| compound | system | theory | result |
|---|---|---|---|
| gaseous Ir(cyclo[CH2CH2CHCHCH2CHCHCH])Cp | - | ωB97X-D3(BJ) | electric dipole moment 1.19 D |
| gaseous Ni(N(CH3)2)(tmeda)Cl | tmeda: tetramethylethylenediamine | ωB97X-D3(BJ) | electric dipole moment 7.44 D |
| gaseous Ti(C15H39N4Si3)(NHtBu) (C15H39N4Si3 has SMILES C[Si](C)(C)[N-]CCN(CC[N-][Si](C)(C)C)CC[N-][Si](C)(C)C) | from the crystal with space group Cc, 2 formula units per primitive cell, hypothetical packing copied from the Zr analogue, an ordered model of a disordered crystal | rev-vdW-DF2 | electric dipole moment 1.77 D; lowest normal-mode frequency (harmonic) 27 cm-1; mean Ti-N bond length 2.075 Å |
| gaseous HfC10H27N3Si, the monomer of Hf2(C6H15NSi)2(NMe2)4 (C6H15NSi has SMILES CC[Si]([N-2])(CC)CC) | from the P21/c structure with 2 formula units per primitive unit cell, hypothetical, modelled on the Ti analogue's crystal packing | rev-vdW-DF2 | electric dipole moment 4.80 D; lowest normal-mode frequency (harmonic) 11 cm-1 |